Calculated properties

compound; system; theory; remark; result
pristine Cu(111); "reaction [C4H9S]* + Ru(chd)(CO)3 → [C4H9S]Ru(chd)(CO)2* + CO (Ru(chd)(CO)3 = tricarbonyl(1,3-cyclohexadiene)ruthenium) at a full inhibitor layer of butanethiol (bound by BuSH → C4H9S* + ½ H2; 6.1 per nm²), simulation cell cross-section 1.48 nm²"; rev-vdW-DF2//r2SCAN+rVV10; "not checked against measurements; from a constrained structure, not a true saddle"; "ΔE‡ relative to the separated reactants 7.21 eV; barrier height measured from the adsorbed state 7.55 eV"
bare TiN(100) surface; "MoO2Cl2 adsorbed on a full inhibitor layer of octylphosphonic acid (bound by OctPO3H2 → PC8H18O3* + ½ H2; 5.0 per nm²), less one molecule per cell,, simulation cell cross-section 1.78 nm²"; rev-vdW-DF2//r2SCAN+rVV10; "not checked against measurements; its electronic state is in doubt"; E_ads of the molecule (negative = bound) -0.71 eV
pristine W(110); "reaction C2H5S* + H2 → EtSH + H* at a full inhibitor layer of ethanethiol (bound by EtSH → C2H5S* + ½ H2; 6.1 per nm²), 1.48 nm² surface unit cell, gas-phase pressure of 10 Pa"; transition-state theory on r2SCAN+rVV10; "this method missed its lab check on layers' densities and losses; a higher saddle may lie on the way; an unconfirmed saddle; the loss may only thin the layer; the saddle covers only an earlier part of the step"; "log10(net TOF / s⁻¹) at 150 °C, without competing reactions -10.7; log10(net TOF / s⁻¹) at 250 °C, without competing reactions -7.3; log10(net TOF / s⁻¹) at 350 °C, without competing reactions -5.1; log10(net TOF / s⁻¹) at 450 °C, without competing reactions -3.5"
bare Mo(110); "reaction C3H10NSi* → CH3* + C2H7NSi* at a full inhibitor layer of hexamethyldisilazane (bound by SiMe3(NHSiMe3) → SiC3H10N* + SiC3H9*; 1.3 per nm²), 1.54 nm² cell"; transition-state theory on optB88-vdW//r2SCAN+rVV10; "r2SCAN+rVV10 missed its lab check on layers' densities and losses; faster ways of decomposing weren't searched; the product can fall back, so it assumes a further step that takes 1 s; the products may lie far above their lowest places; with estimated vibrations"; "log10(net TOF / s⁻¹) at 150 °C, without competing reactions 0.9; log10(net TOF / s⁻¹) at 250 °C, without competing reactions 2.5; log10(net TOF / s⁻¹) at 350 °C, without competing reactions 2.1; log10(net TOF / s⁻¹) at 450 °C, without competing reactions 1.6"
bare Ru(0001); "tricarbonyl(trimethylenemethane)ruthenium adsorbed on a full inhibitor layer of 1,2-ethanedithiol (bound by ethanedithiol → C2H5S2* + ½ H2; 3.2 per nm²), less one molecule per cell,, 1.57 nm² cell"; r2SCAN+rVV10; "not checked against measurements; the inhibitors move aside, over an unknown barrier"; E_ads of the molecule (negative = bound) -3.00 eV
amorphous WO3 with 4.1 OH/nm² (model of the native oxide on W); reaction Mo(cht)(CO)3 → Mo(cht)(CO)2* + CO (Mo(cht)(CO)3 = tricarbonyl(cycloheptatriene)molybdenum), 1.46 nm² surface unit cell, gas-phase pressure of 10 Pa; transition-state theory on HSE06-D3(BJ)//r2SCAN+rVV10; "r2SCAN+rVV10 missed its lab check on sticking probabilities; a structure isn't fully relaxed; one patch of a glass that a learned potential made; the path was followed in a higher electronic state"; "Arrhenius activation energy for reaction from the adsorbed state (250 °C) 1.64 eV; log10 of the rate constant from the adsorbed state in s⁻¹ at 250 °C -2.2; log10 of the backward rate constant (s⁻¹) at 250 °C 7.9; log10 of the reaction probability per surface collision at 250 °C -13.4"
pristine Ir(111); "reaction C4H9S* → C4H9* + S* at a full inhibitor layer of butanethiol (bound by BuSH → C4H9S* + ½ H2; 5.7 per nm²), simulation cell cross-section 1.59 nm²"; r2SCAN+rVV10; -; "q_Bader of the reacting Ir atom at the transition state 0.07 e; q_Bader of the reacting C atom at the transition state -0.12 e; q_Bader of the reacting S atom at the transition state -0.25 e"
a-HfO2 (6.7 OH/nm²); "MoO2Cl2 adsorbed on a full inhibitor layer of 3-hexyne (bound by hexyne + H* → C6H11*; 2.5 per nm²), less one molecule per cell,, simulation cell cross-section 1.19 nm²"; rev-vdW-DF2//r2SCAN+rVV10; "not checked against measurements; includes a rearrangement of the surface; one patch of a glass that a learned potential made"; E_ads of the molecule (negative = bound) -0.76 eV